Relaxed structures from a DFT study of Os on Al's site in AlN (P63mc)

They can include metastable forms and reference structures, such as a clean host or a free molecule. Learned potentials proposed many of the starting structures, and made any amorphous part.

A periodic cell (Al79N80Os, charge +1), relaxed in HSE06:
160
Lattice="-12.4285 0 0 6.2142 -5.3817 9.9579 -1.5536 13.4542 0" pbc="T T T"
Al -12.472 1.844 0.026
Al -9.276 1.843 0.026
Al -6.205 1.8 0
Al -3.115 1.801 0
Al -10.874 4.493 0
Al -7.757 4.496 0.006
Al -4.661 4.486 0.006
Al -1.561 4.497 0.001
Al -9.311 7.164 0.005
Al -6.211 7.175 0.008
Al -3.116 7.164 0.006
Al -10.855 9.805 0.027
Al -1.572 9.805 0.026
Al -7.759 9.86 0.006
Al -4.667 9.861 0.006
Al -9.261 12.573 0.027
Al -6.213 12.559 0.002
Al -3.166 12.574 0.027
N -10.874 -0.896 1.809
N -7.759 -0.893 1.904
N -4.659 -0.896 1.9
N -1.56 -0.893 1.904
N -9.313 1.8 1.903
N -6.212 1.793 1.898
N -3.107 1.794 1.898
N -0.005 1.801 1.903
N -10.874 4.485 1.898
N -7.765 4.489 1.909
N -4.659 4.487 1.909
N -1.553 4.486 1.899
N -9.315 7.172 1.909
N -6.212 7.175 1.914
N -3.11 7.173 1.91
N 0.001 7.176 1.898
N -10.872 9.858 1.904
N -7.763 9.865 1.909
N -4.662 9.866 1.909
N -1.554 9.859 1.904
Al -10.874 0.899 2.461
Al -7.762 0.901 2.498
Al -4.659 0.899 2.492
Al -1.557 0.902 2.498
Al -9.322 3.596 2.495
Al -6.212 3.586 2.49
Al -3.104 3.588 2.49
Al 0 3.596 2.496
Al -10.875 6.278 2.488
Al -7.763 6.28 2.505
Al -4.663 6.278 2.504
Al -1.552 6.278 2.49
Al -9.315 8.966 2.496
Al -6.213 8.966 2.503
Al -3.111 8.967 2.496
Al 0.001 8.964 2.498
Al -10.874 11.661 2.463
Al -7.761 11.66 2.497
Al -4.665 11.66 2.497
Al -1.553 11.661 2.462
N -9.329 -1.788 4.365
N -6.213 -1.789 4.391
N -3.105 -1.79 4.391
N 0.009 -1.788 4.365
N -7.767 0.899 4.391
N -4.659 0.898 4.391
N -1.552 0.899 4.39
N 1.553 0.889 4.364
N -9.325 3.587 4.39
N -6.213 3.584 4.389
N -3.103 3.586 4.389
N 0.002 3.588 4.392
N -7.761 6.282 4.422
N -4.665 6.282 4.422
N -1.55 6.277 4.388
N 1.552 6.278 4.387
N -9.324 8.973 4.39
N -6.213 8.964 4.421
N -3.103 8.973 4.39
N 0.001 8.97 4.391
Al -7.773 -0.894 4.971
Al -4.659 -0.893 4.981
Al -1.546 -0.894 4.971
Al 1.554 -0.895 4.977
Al -9.326 1.789 4.971
Al -6.212 1.79 4.981
Al -3.104 1.792 4.98
Al 0.004 1.792 4.973
Al -7.768 4.47 4.972
Al -4.657 4.47 4.971
Al -1.551 4.483 4.979
Al 1.553 4.485 4.98
Al -9.333 7.181 4.971
Al -6.213 7.176 5.003
Al -3.094 7.181 4.972
Al 0.001 7.176 4.977
Al -7.777 9.875 4.973
Al -4.649 9.875 4.974
Al -1.548 9.874 4.972
Al 1.55 9.874 4.972
N -6.227 -3.576 6.87
N -3.092 -3.576 6.871
N 0.003 -3.582 6.875
N 3.106 -3.581 6.875
N -7.774 -0.894 6.872
N -4.659 -0.897 6.881
N -1.545 -0.895 6.872
N 1.554 -0.896 6.875
N -6.214 1.79 6.882
N -3.102 1.788 6.879
N 0.005 1.793 6.874
N 3.102 1.788 6.872
N -7.77 4.466 6.871
N -4.656 4.466 6.871
N -1.552 4.484 6.881
N 1.554 4.486 6.881
N -9.336 7.184 6.87
N -3.09 7.183 6.87
N 0.001 7.179 6.877
N -6.213 7.176 7.004
Al -7.82 6.248 7.42
Al -4.606 6.248 7.42
Al -6.213 9.032 7.422
Al -6.221 -1.779 7.461
Al -3.097 -1.78 7.463
Al 0.003 -1.79 7.469
Al 3.105 -1.789 7.467
Al -7.773 0.898 7.464
Al -4.657 0.898 7.469
Al -1.546 0.897 7.465
Al 1.552 0.895 7.47
Al -6.213 3.58 7.464
Al -3.097 3.575 7.467
Al 0.002 3.584 7.468
Al 3.098 3.575 7.464
Al -1.542 6.276 7.464
Al 1.544 6.277 7.464
Al -3.098 8.975 7.462
Al 0.001 8.973 7.461
Al 3.101 8.976 7.461
N -4.66 -4.364 9.337
N -7.87 6.22 9.336
N -4.558 6.22 9.337
N -1.555 -4.485 9.368
N 1.555 -4.486 9.365
N 4.663 -4.484 9.368
N -6.22 -1.775 9.363
N -3.099 -1.775 9.366
N 0.001 -1.793 9.372
N 3.106 -1.791 9.369
N -4.657 0.902 9.371
N -1.546 0.898 9.369
N 1.55 0.893 9.371
N 4.656 0.904 9.367
N -6.214 3.593 9.37
N -3.094 3.575 9.37
N 0.002 3.584 9.371
N 3.095 3.575 9.368
N -1.541 6.273 9.367
N 1.543 6.273 9.367
Os -6.214 7.176 9.661
Al -6.215 1.786 9.957

A periodic cell (Al79N80Os, charge +1), relaxed in HSE06:
160
Lattice="-12.4285 0 0 6.2142 -5.3817 9.9579 -1.5536 13.4542 0" pbc="T T T"
Al -12.434 1.793 0.001
Al -6.208 1.792 -0.001
Al -3.104 1.796 0.002
Al -4.656 4.48 0
Al -3.107 7.173 0.001
Al -3.107 12.561 0
N -10.886 -0.885 1.893
N -7.767 -0.902 1.901
N -4.648 -0.884 1.896
N -1.554 -0.893 1.9
N -9.323 1.789 1.898
N -6.208 1.787 1.903
N -3.103 1.798 1.904
N -0.006 1.793 1.902
N -10.882 4.466 1.899
N -7.761 4.465 1.901
N -4.658 4.481 1.905
N -1.554 4.483 1.903
N -9.321 7.055 1.869
N -6.215 7.175 1.905
N -3.107 7.176 1.906
N 0.002 7.176 1.904
N -10.977 9.926 1.868
N -7.664 9.925 1.868
N -4.649 9.871 1.894
N -1.564 9.872 1.894
Os -9.321 8.969 2.192
Al -10.882 0.906 2.491
Al -7.767 0.905 2.489
Al -4.649 0.907 2.496
Al -1.556 0.898 2.496
Al -9.322 3.578 2.49
Al -6.204 3.576 2.496
Al -3.105 3.587 2.498
Al -0.01 3.578 2.496
Al -10.918 6.23 2.516
Al -7.724 6.229 2.517
Al -4.652 6.27 2.495
Al -1.561 6.271 2.495
Al -6.153 8.954 2.517
Al -3.107 8.97 2.492
Al -0.06 8.955 2.517
Al -10.895 11.723 2.516
Al -7.747 11.722 2.516
Al -4.654 11.665 2.491
Al -1.559 11.667 2.49
N -9.321 8.97 4.298
N -9.323 -1.785 4.393
N -6.212 -1.785 4.393
N -3.107 -1.795 4.389
N 0.001 -1.794 4.389
N -7.768 0.897 4.387
N -4.655 0.899 4.4
N -1.557 0.898 4.4
N 1.553 0.897 4.389
N -9.322 3.586 4.389
N -6.21 3.587 4.399
N -3.106 3.588 4.404
N -0.004 3.588 4.4
N -7.762 6.272 4.394
N -4.66 6.275 4.398
N -1.553 6.275 4.397
N 1.548 6.273 4.394
N -6.206 8.967 4.394
N -3.107 8.971 4.39
N -0.008 8.967 4.394
Al -7.768 -0.891 4.988
Al -4.653 -0.896 4.987
Al -1.553 -0.898 4.98
Al 1.547 -0.893 4.987
Al -9.322 1.791 4.98
Al -6.215 1.791 4.98
Al -3.105 1.796 4.994
Al 0.001 1.791 4.981
Al -7.769 4.476 4.984
Al -4.657 4.481 4.993
Al -1.556 4.482 4.994
Al 1.555 4.477 4.985
Al -9.321 7.175 4.952
Al -6.211 7.173 4.987
Al -3.107 7.178 4.98
Al -0.003 7.173 4.987
Al -7.767 9.867 4.951
Al -4.655 9.87 4.988
Al -1.559 9.871 4.988
Al 1.554 9.868 4.952
N -6.223 -3.593 6.854
N -3.107 -3.588 6.883
N 0.002 -3.588 6.882
N 3.116 -3.592 6.854
N -7.768 -0.897 6.881
N -4.66 -0.902 6.881
N -1.552 -0.902 6.879
N 1.554 -0.9 6.882
N -6.218 1.79 6.879
N -3.107 1.799 6.912
N 0.005 1.79 6.88
N 3.108 1.792 6.88
N -7.77 4.485 6.879
N -4.654 4.481 6.91
N -1.559 4.481 6.911
N 1.557 4.486 6.88
N -9.321 7.184 6.855
N -6.216 7.177 6.879
N -3.106 7.18 6.878
N 0.003 7.176 6.879
Al -6.218 -1.8 7.462
Al -3.106 -1.795 7.471
Al 0.002 -1.796 7.471
Al 3.109 -1.799 7.463
Al -7.771 0.894 7.471
Al -4.672 0.888 7.463
Al -1.542 0.887 7.462
Al 1.558 0.893 7.471
Al -6.225 3.581 7.461
Al -3.107 3.587 7.493
Al 0.012 3.581 7.462
Al 3.108 3.584 7.467
Al -7.772 6.282 7.46
Al -4.661 6.292 7.461
Al -1.552 6.292 7.462
Al 1.559 6.282 7.461
Al -6.22 8.973 7.461
Al -3.106 8.973 7.472
Al 0.007 8.973 7.461
Al 3.107 8.97 7.466
N -4.666 -4.477 9.362
N -1.552 -4.482 9.372
N 1.56 -4.479 9.362
N 4.659 -4.485 9.364
N -6.219 -1.8 9.363
N -3.107 -1.793 9.372
N 0.005 -1.798 9.371
N 3.108 -1.797 9.365
N -4.675 0.885 9.362
N -1.539 0.885 9.362
N 1.557 0.893 9.373
N 4.659 0.894 9.373
N -6.229 3.58 9.359
N 0.015 3.58 9.36
N 3.108 3.583 9.367
N -7.771 6.28 9.363
N -4.663 6.297 9.359
N -1.55 6.297 9.36
N 1.557 6.28 9.364
N -3.107 3.587 9.495
Al -3.107 1.731 9.911
Al -4.714 4.516 9.91
Al -1.5 4.516 9.91
Al 1.565 4.487 9.95
Al 4.65 4.487 9.95
Al -6.224 7.188 9.949
Al -3.109 -3.588 9.955
Al -4.669 -0.912 9.953
Al -1.546 -0.911 9.956
Al 4.659 -0.902 9.956
Al -6.221 1.789 9.956
Al 0.008 1.788 9.955
Al -3.107 7.183 9.954
Al 0.011 7.189 9.951

A periodic cell (Al79N80Os, net moment 1 μB), relaxed in HSE06:
160
Lattice="-12.4285 0 0 6.2142 -5.3817 9.9579 -1.5536 13.4542 0" pbc="T T T"
Al -12.467 1.858 0.023
Al -9.282 1.857 0.022
Al -7.749 4.501 0.007
Al -4.663 4.479 0.004
Al -1.57 4.499 0.002
Al -12.431 7.156 0
Al -9.309 7.156 0.006
Al -6.209 7.176 0.005
Al -3.121 7.159 0.007
Al -10.868 9.804 0.018
Al -1.561 9.805 0.018
Al -7.767 9.857 0.003
Al -4.66 9.86 0.003
Al -9.298 12.55 0.012
Al -6.214 12.554 0.001
Al -3.129 12.552 0.012
N -10.874 -0.879 1.835
N -7.762 -0.897 1.9
N -4.66 -0.898 1.9
N -1.558 -0.895 1.9
N -9.309 1.809 1.907
N -6.212 1.791 1.896
N -3.108 1.792 1.897
N -0.01 1.809 1.907
N -10.875 4.483 1.899
N -7.761 4.491 1.911
N -4.661 4.485 1.908
N -1.558 4.486 1.903
N -9.314 7.165 1.911
N -6.211 7.175 1.91
N -3.114 7.167 1.911
N -0.001 7.166 1.902
N -10.875 9.848 1.908
N -1.552 9.848 1.907
N -7.764 9.861 1.908
N -4.662 9.863 1.908
Al -10.888 11.662 2.444
Al -1.54 11.663 2.444
Al -10.875 0.899 2.454
Al -7.766 0.896 2.49
Al -4.66 0.895 2.489
Al -1.554 0.897 2.49
Al -9.32 3.597 2.495
Al -6.213 3.582 2.49
Al -3.106 3.584 2.49
Al -0.002 3.597 2.497
Al -10.874 6.275 2.49
Al -7.759 6.281 2.509
Al -4.666 6.276 2.507
Al -1.556 6.276 2.494
Al -9.32 8.963 2.492
Al -6.213 8.965 2.502
Al -3.108 8.965 2.493
Al 0 8.96 2.496
Al -7.767 11.659 2.488
Al -4.66 11.66 2.488
N -9.328 -1.793 4.361
N -6.214 -1.791 4.385
N -3.106 -1.791 4.385
N 0.007 -1.793 4.361
N -7.768 0.897 4.386
N -4.659 0.895 4.388
N -1.553 0.898 4.387
N 1.553 0.895 4.368
N -9.323 3.59 4.39
N -6.214 3.58 4.386
N -3.105 3.584 4.388
N 0 3.592 4.395
N -7.756 6.283 4.422
N -4.671 6.281 4.421
N -1.554 6.275 4.393
N 1.554 6.276 4.39
N -9.323 8.968 4.388
N -6.213 8.963 4.416
N -3.105 8.968 4.389
N 0 8.964 4.393
Al -7.776 -0.899 4.964
Al -4.66 -0.898 4.978
Al -1.544 -0.897 4.965
Al 1.553 -0.896 4.964
Al -9.326 1.79 4.968
Al -6.214 1.787 4.979
Al -3.105 1.79 4.979
Al 0.004 1.792 4.97
Al -7.765 4.472 4.977
Al -4.661 4.47 4.976
Al -1.555 4.482 4.984
Al 1.554 4.484 4.984
Al -9.327 7.178 4.98
Al -6.213 7.18 5.027
Al -3.101 7.177 4.981
Al 0 7.172 4.98
Al -7.777 9.873 4.971
Al -4.65 9.874 4.972
Al -1.551 9.871 4.968
Al 1.551 9.871 4.968
N -6.232 -3.572 6.861
N -3.088 -3.572 6.862
N 0.001 -3.587 6.873
N 3.106 -3.587 6.873
N -7.777 -0.896 6.866
N -4.659 -0.901 6.879
N -1.542 -0.894 6.867
N 1.553 -0.9 6.868
N -6.215 1.781 6.878
N -3.104 1.784 6.878
N 0.004 1.793 6.873
N 3.102 1.787 6.87
N -7.766 4.46 6.867
N -4.661 4.459 6.866
N -1.555 4.48 6.884
N 1.556 4.483 6.884
N -9.329 7.177 6.874
N -3.098 7.176 6.875
N 0 7.173 6.878
N -6.213 7.189 7.013
Al -6.214 9.053 7.449
Al -6.225 -1.781 7.465
Al -3.094 -1.78 7.466
Al 0.003 -1.795 7.464
Al 3.104 -1.794 7.463
Al -7.775 0.894 7.463
Al -4.658 0.893 7.47
Al -1.546 0.895 7.464
Al 1.552 0.892 7.465
Al -6.214 3.573 7.468
Al -3.104 3.573 7.475
Al 0.002 3.584 7.471
Al 3.104 3.574 7.472
Al -7.809 6.24 7.465
Al -4.618 6.239 7.466
Al -1.548 6.275 7.471
Al 1.549 6.276 7.472
Al -3.106 8.969 7.465
Al 0 8.969 7.46
Al 3.107 8.971 7.464
N -4.66 -4.221 9.325
N -4.535 6.151 9.339
N 4.535 6.153 9.339
N -1.558 -4.488 9.368
N 1.554 -4.489 9.363
N 4.665 -4.485 9.368
N -6.237 -1.752 9.363
N -3.081 -1.752 9.366
N 0.003 -1.799 9.369
N 3.102 -1.796 9.367
N -4.656 0.895 9.37
N -1.539 0.899 9.367
N 1.547 0.885 9.368
N 4.649 0.9 9.366
N -6.215 3.561 9.366
N -3.091 3.554 9.374
N 0.002 3.584 9.372
N 3.09 3.555 9.372
N -1.541 6.271 9.37
N 1.542 6.273 9.37
Os -6.214 7.262 9.649
Al 0.004 -3.592 9.954
Al 3.103 -3.59 9.955
Al -4.66 -0.896 9.954

A periodic cell (Al79N80Os, charge -1, net moment 2 μB), relaxed in HSE06:
160
Lattice="-12.4285 0 0 6.2142 -5.3817 9.9579 -1.5536 13.4542 0" pbc="T T T"
Al -12.418 1.786 0.01
Al -9.32 1.787 -0.001
Al -6.224 1.785 0.014
Al -10.871 4.489 0.008
Al -7.77 4.485 0.006
Al -12.426 7.192 0.012
Al -6.217 7.18 0.004
Al -3.107 7.183 0.007
Al -4.662 9.868 0
Al -6.22 12.548 0.011
Al -3.096 12.545 0.013
Al -9.325 12.554 0.008
N -10.962 -0.858 1.803
N -10.886 9.764 1.799
N -4.641 -0.906 1.907
N -1.548 -0.913 1.91
N -7.663 -0.836 1.852
N -9.317 1.797 1.9
N -6.207 1.809 1.91
N -3.101 1.789 1.898
N 0.005 1.797 1.907
N -10.872 4.491 1.906
N -7.769 4.488 1.905
N -4.656 4.488 1.894
N -1.554 4.483 1.895
N -9.317 7.174 1.897
N -6.217 7.177 1.902
N -3.11 7.176 1.904
N -0.008 7.179 1.909
N -7.766 9.867 1.897
N -4.664 9.861 1.901
N -1.569 9.856 1.889
Al -10.864 0.88 2.48
Al -7.764 0.882 2.493
Al -4.661 0.89 2.482
Al -1.545 0.884 2.484
Al -9.322 3.584 2.489
Al -6.21 3.592 2.483
Al -3.105 3.583 2.478
Al 0.001 3.588 2.483
Al -10.879 6.291 2.487
Al -7.772 6.281 2.486
Al -4.662 6.279 2.481
Al -1.553 6.279 2.482
Al -9.332 8.984 2.473
Al -6.221 8.974 2.488
Al -3.108 8.97 2.487
Al 0.003 9.004 2.499
Al -1.518 11.643 2.5
Al -7.778 11.671 2.491
Al -4.652 11.657 2.492
Os -10.977 11.599 2.809
N -6.201 -1.787 4.403
N -3.106 -1.796 4.394
N -0.015 -1.796 4.413
N -7.756 0.908 4.404
N -4.656 0.897 4.388
N -1.552 0.895 4.39
N 1.553 0.888 4.393
N -9.324 3.581 4.39
N -6.211 3.596 4.384
N -3.107 3.586 4.381
N 0.001 3.587 4.385
N -7.772 6.279 4.385
N -4.663 6.282 4.382
N -1.558 6.272 4.383
N 1.552 6.276 4.389
N -9.333 8.973 4.386
N -6.222 8.974 4.389
N -3.109 8.971 4.388
N -0.012 8.952 4.411
N -9.283 -1.773 4.8
Al -7.711 -0.863 5.045
Al -4.651 -0.896 4.981
Al -1.56 -0.898 4.985
Al 1.522 -0.895 5.034
Al -9.319 1.783 4.983
Al -6.205 1.803 4.973
Al -3.105 1.792 4.971
Al 0.001 1.793 4.973
Al -7.77 4.483 4.967
Al -4.658 4.488 4.966
Al -1.554 4.481 4.968
Al 1.554 4.482 4.975
Al -9.326 7.178 4.971
Al -6.218 7.178 4.968
Al -3.106 7.177 4.967
Al -0.006 7.164 4.98
Al 1.537 9.835 5.033
Al -7.78 9.874 4.979
Al -4.663 9.867 4.975
Al -1.554 9.865 4.99
N -6.22 -3.586 6.881
N -3.107 -3.586 6.871
N 0.001 -3.589 6.89
N 3.107 -3.629 6.934
N -7.722 -0.87 6.948
N -4.651 -0.896 6.885
N -1.558 -0.896 6.888
N 1.522 -0.878 6.935
N -6.206 1.8 6.873
N -3.105 1.791 6.871
N -0.001 1.799 6.878
N 3.108 1.792 6.887
N -7.771 4.481 6.861
N -4.657 4.485 6.862
N -1.552 4.482 6.864
N 1.553 4.484 6.876
N -9.322 7.172 6.871
N -6.216 7.176 6.864
N -3.103 7.178 6.861
N -0.002 7.166 6.881
Al 3.113 -1.793 7.422
Al -4.656 6.282 7.445
Al -6.197 -1.795 7.494
Al -3.105 -1.796 7.474
Al -0.011 -1.797 7.491
Al -7.756 0.914 7.492
Al -4.659 0.899 7.469
Al -1.553 0.898 7.469
Al 1.549 0.907 7.487
Al -6.215 3.592 7.45
Al -3.103 3.586 7.452
Al -0.002 3.591 7.466
Al 3.107 3.588 7.465
Al -7.771 6.273 7.45
Al -1.556 6.274 7.463
Al 1.554 6.278 7.47
Al -6.215 8.972 7.456
Al -3.109 8.968 7.465
Al -0.008 8.955 7.491
Al 3.114 8.957 7.489
N -4.657 -4.477 9.345
N -6.225 3.588 9.336
N -3.099 3.584 9.34
N -7.774 6.269 9.336
N -4.655 6.281 9.327
N -1.558 -4.481 9.353
N 1.545 -4.493 9.387
N 4.671 -4.495 9.385
N -6.203 -1.799 9.388
N -3.107 -1.793 9.374
N -0.007 -1.798 9.386
N 3.11 -1.796 9.356
N -4.662 0.901 9.371
N -1.554 0.898 9.37
N 1.552 0.906 9.384
N 4.663 0.91 9.387
N -0.001 3.59 9.366
N 3.103 3.589 9.364
N -1.551 6.272 9.351
N 1.555 6.279 9.37
Al 3.109 -3.59 9.95
Al 1.558 -0.901 9.946
Al 4.66 -0.898 9.946
Al -4.663 4.491 9.914
Al 4.663 4.486 9.95
Al -6.21 7.169 9.915
Al -3.108 1.802 9.956
Al -1.56 4.489 9.954

A periodic cell (Al79N80Os, charge -2, net moment 3 μB), relaxed in HSE06:
160
Lattice="-12.4285 0 0 6.2142 -5.3817 9.9579 -1.5536 13.4542 0" pbc="T T T"
Al -12.412 1.762 0.006
Al -9.338 1.761 0.005
Al -10.894 9.892 0.001
Al -1.534 9.894 0.001
Al -9.36 12.557 0.003
Al -3.069 12.558 0.004
Os -12.425 12.557 0.332
N -7.749 -0.9 1.914
N -4.66 -0.895 1.9
N -1.572 -0.898 1.914
N -9.311 1.812 1.915
N -6.214 1.789 1.891
N -3.106 1.793 1.895
N -0.009 1.815 1.919
N -10.876 4.487 1.898
N -7.759 4.486 1.887
N -4.66 4.478 1.881
N -1.559 4.49 1.892
N -9.318 7.165 1.893
N -6.21 7.174 1.881
N -3.112 7.166 1.886
N 0 7.176 1.896
N -10.864 9.846 1.91
N -1.563 9.847 1.91
N -7.766 9.865 1.893
N -4.662 9.867 1.893
N -10.875 -0.897 2.436
Al -10.875 0.922 2.513
Al -7.776 0.891 2.49
Al -4.66 0.896 2.481
Al -1.545 0.892 2.492
Al -9.317 3.595 2.482
Al -6.213 3.58 2.47
Al -3.105 3.585 2.476
Al -0.005 3.597 2.489
Al -10.877 6.279 2.48
Al -7.762 6.276 2.47
Al -4.661 6.272 2.469
Al -1.555 6.281 2.476
Al -9.318 8.962 2.478
Al -6.213 8.97 2.47
Al -3.111 8.962 2.475
Al 0 8.978 2.49
Al -10.855 11.646 2.51
Al -1.574 11.647 2.511
Al -7.762 11.661 2.485
Al -4.665 11.662 2.486
N -9.262 -1.831 4.44
N -6.201 -1.794 4.385
N -3.119 -1.793 4.385
N -0.06 -1.83 4.441
N -7.766 0.897 4.396
N -4.659 0.896 4.387
N -1.555 0.899 4.399
N 1.553 0.968 4.444
N -9.317 3.603 4.382
N -6.212 3.58 4.365
N -3.104 3.586 4.376
N -0.007 3.607 4.395
N -7.763 6.276 4.365
N -4.661 6.27 4.364
N -1.554 6.279 4.375
N 1.551 6.278 4.378
N -9.314 8.956 4.373
N -6.213 8.968 4.365
N -3.114 8.956 4.37
N 0 8.965 4.394
Al 1.554 -0.898 4.836
Al -7.753 -0.903 4.992
Al -4.66 -0.901 4.982
Al -1.569 -0.902 4.992
Al -9.315 1.811 4.991
Al -6.214 1.792 4.974
Al -3.108 1.795 4.978
Al -0.005 1.811 4.992
Al -7.761 4.484 4.961
Al -4.663 4.478 4.959
Al -1.56 4.493 4.98
Al 1.556 4.489 4.979
Al -9.318 7.172 4.961
Al -6.212 7.175 4.957
Al -3.11 7.173 4.96
Al -0.001 7.173 4.978
Al -7.769 9.864 4.961
Al -4.658 9.865 4.961
Al -1.565 9.851 4.988
Al 1.565 9.851 4.988
N -6.225 -3.588 6.844
N -3.094 -3.587 6.844
N 1.554 -0.897 6.826
N -7.759 4.472 6.843
N -4.664 4.47 6.84
N -9.327 7.179 6.843
N -6.212 7.174 6.837
N -3.1 7.18 6.842
N 0.001 -3.603 6.885
N 3.107 -3.603 6.886
N -7.755 -0.894 6.889
N -4.66 -0.904 6.883
N -1.565 -0.892 6.89
N -6.209 1.79 6.873
N -3.112 1.795 6.877
N -0.011 1.806 6.891
N 3.12 1.803 6.889
N -1.561 4.489 6.88
N 1.558 4.488 6.881
N 0 7.168 6.876
Al 0.009 -1.792 7.43
Al 3.099 -1.792 7.431
Al 1.555 0.888 7.43
Al -7.765 6.277 7.449
Al -4.66 6.276 7.446
Al -6.214 8.968 7.448
Al -6.213 -1.811 7.48
Al -3.108 -1.81 7.48
Al -7.762 0.897 7.47
Al -4.661 0.89 7.469
Al -1.559 0.899 7.47
Al -6.212 3.591 7.461
Al -3.12 3.594 7.476
Al -0.001 3.599 7.472
Al 3.121 3.598 7.478
Al -1.565 6.287 7.478
Al 1.565 6.287 7.477
Al -3.114 8.962 7.464
Al 0 8.962 7.47
Al 3.115 8.962 7.465
N -4.661 -4.317 9.267
N 0.005 -1.795 9.347
N 3.103 -1.793 9.349
N 1.551 0.891 9.346
N -7.909 6.194 9.267
N -4.517 6.191 9.264
N -1.547 -4.481 9.359
N 1.554 -4.481 9.369
N 4.654 -4.48 9.361
N -6.23 -1.789 9.375
N -3.092 -1.788 9.375
N -4.661 0.886 9.368
N -1.55 0.897 9.367
N 4.661 0.896 9.368
N -6.213 3.572 9.356
N -3.107 3.566 9.371
N 0.001 3.598 9.368
N 3.106 3.573 9.373
N -1.543 6.291 9.373
N 1.543 6.293 9.372
Al -0.005 -3.591 9.942
Al 3.112 -3.588 9.944
Al -1.547 -0.901 9.941
Al 1.553 -0.9 9.933
Al 4.657 -0.9 9.945
Al 0.005 1.799 9.936
Al 3.104 1.791 9.94
Al -1.567 4.496 9.946
Al 1.567 4.499 9.946
Al -4.662 -0.917 9.951
Al -6.213 1.794 9.952
Al -3.108 1.787 9.951
Al 0 7.178 9.956

A periodic cell (Al79N80Os, charge -2, net moment 3 μB), relaxed in HSE06:
160
Lattice="-12.4285 0 0 6.2142 -5.3817 9.9579 -1.5536 13.4542 0" pbc="T T T"
Al -12.413 1.783 0.018
Al -9.322 1.787 -0.001
Al -6.23 1.781 0.017
Al -10.873 4.489 0.008
Al -7.771 4.484 0.006
Al -12.426 7.192 0.015
Al -9.322 7.189 0.011
Al -6.218 7.179 0.003
Al -3.106 7.182 0.003
Al -4.662 9.868 0.002
Al -6.227 12.543 0.017
Al -3.095 12.544 0.017
N -11.017 -0.813 1.804
N -7.625 -0.814 1.803
N -10.875 9.695 1.8
N -4.65 -0.916 1.91
N -1.564 -0.915 1.912
N -9.322 1.807 1.896
N -6.215 1.808 1.911
N -3.108 1.786 1.888
N 0.002 1.811 1.913
N -10.872 4.495 1.906
N -7.767 4.486 1.905
N -4.656 4.485 1.883
N -1.561 4.482 1.884
N -9.304 7.167 1.906
N -6.214 7.174 1.902
N -3.11 7.177 1.901
N -0.014 7.167 1.909
N -7.759 9.858 1.893
N -4.661 9.857 1.902
N -1.562 9.858 1.893
Al -10.857 0.868 2.499
Al -7.787 0.867 2.498
Al -4.67 0.883 2.474
Al -1.544 0.886 2.476
Al -9.323 3.584 2.488
Al -6.21 3.587 2.477
Al -3.108 3.578 2.467
Al -0.003 3.593 2.479
Al -10.874 6.297 2.486
Al -7.769 6.278 2.489
Al -4.66 6.275 2.474
Al -1.556 6.274 2.477
Al -9.338 9 2.497
Al -6.22 8.972 2.487
Al -3.101 8.973 2.487
Al 0.017 8.999 2.497
Al -7.805 11.657 2.498
Al -4.661 11.656 2.493
Al -1.516 11.658 2.498
Os -10.874 11.655 2.826
N -6.195 -1.793 4.409
N -3.107 -1.796 4.395
N -0.019 -1.793 4.409
N -7.757 0.913 4.408
N -4.658 0.895 4.384
N -1.556 0.897 4.387
N 1.541 0.914 4.411
N -9.323 3.584 4.391
N -6.208 3.593 4.381
N -3.109 3.584 4.374
N -0.004 3.595 4.384
N -7.764 6.27 4.388
N -4.66 6.279 4.376
N -1.56 6.271 4.38
N 1.554 6.274 4.39
N -9.313 8.947 4.406
N -0.009 8.947 4.406
N -6.216 8.97 4.388
N -3.106 8.971 4.388
N -9.321 -1.797 4.93
Al -7.747 -0.886 5.007
Al -4.656 -0.898 4.982
Al -1.558 -0.898 4.981
Al 1.534 -0.887 5.006
Al -9.321 1.782 4.986
Al -6.208 1.797 4.972
Al -3.108 1.79 4.966
Al -0.006 1.801 4.976
Al -7.767 4.477 4.967
Al -4.658 4.486 4.963
Al -1.558 4.482 4.964
Al 1.553 4.482 4.974
Al -9.319 7.167 4.98
Al -6.215 7.176 4.967
Al -3.106 7.178 4.964
Al -0.004 7.166 4.976
Al 1.554 9.838 5.008
Al -7.779 9.87 4.984
Al -4.661 9.868 4.971
Al -1.543 9.871 4.983
N 3.107 -3.663 6.939
N -6.216 -3.59 6.884
N -3.107 -3.585 6.866
N 0.002 -3.59 6.884
N -7.709 -0.864 6.938
N -4.649 -0.894 6.887
N -1.565 -0.895 6.886
N 1.495 -0.864 6.938
N -6.202 1.802 6.873
N -3.108 1.791 6.867
N -0.011 1.806 6.882
N 3.108 1.794 6.891
N -7.768 4.477 6.861
N -4.657 4.485 6.857
N -1.556 4.48 6.858
N 1.553 4.482 6.877
N -9.317 7.158 6.878
N -6.215 7.174 6.861
N -3.106 7.176 6.859
N -0.004 7.158 6.875
Al 3.108 -1.798 7.334
Al -6.2 -1.794 7.488
Al -3.108 -1.795 7.472
Al -0.014 -1.795 7.486
Al -7.754 0.909 7.484
Al -4.66 0.899 7.471
Al -1.557 0.898 7.469
Al 1.543 0.908 7.483
Al -6.212 3.59 7.454
Al -3.105 3.585 7.452
Al -0.006 3.594 7.467
Al 3.108 3.588 7.467
Al -7.766 6.268 7.456
Al -4.659 6.279 7.452
Al -1.557 6.27 7.455
Al 1.553 6.277 7.472
Al -0.007 8.949 7.488
Al 3.114 8.95 7.49
Al -6.213 8.971 7.457
Al -3.108 8.971 7.456
N -4.654 -4.476 9.339
N -1.562 -4.476 9.338
N 3.107 -1.8 9.323
N -6.225 3.587 9.336
N -3.095 3.583 9.333
N -7.773 6.266 9.338
N -4.66 6.277 9.331
N -1.549 6.265 9.337
N 1.538 -4.499 9.387
N 4.676 -4.498 9.388
N -6.202 -1.801 9.386
N -3.108 -1.791 9.372
N -0.013 -1.802 9.384
N -4.66 0.904 9.373
N -1.555 0.898 9.37
N 1.551 0.909 9.383
N 4.663 0.91 9.383
N 0 3.59 9.366
N 3.105 3.591 9.366
N 1.553 6.277 9.371
Al 3.107 -3.588 9.931
Al 1.562 -0.907 9.925
Al 4.652 -0.904 9.927
Al -4.66 4.484 9.94
Al -6.213 7.174 9.943
Al -3.108 7.174 9.943
Al -1.562 4.487 9.956
Al 4.668 4.487 9.955
